Calculated properties

Compound & Space group & Case & Theory & Density of states within about 0.2 eV of the Fermi energy [states/eV per atom] \\
\hline
Sc2CoAl4Ge2 & I4/mmm & (100) surface, 8.0 Å film & HISS & 0.409 \\